Formula	Case	Functional	Remark	Fermi level above the amorphous InGa3Zn2O8 VBM at which charge states +1 and 0 have equal formation energy [eV]
Mg_Ga + H near the interface of amorphous HfO2 on amorphous InGa3Zn2O8	2.9 Å deep in a-InGa3Zn2O8, measured from interface 1	HSE06	one site in one model; a metastable level; its depth differs with its charge; this method missed its lab check	1.05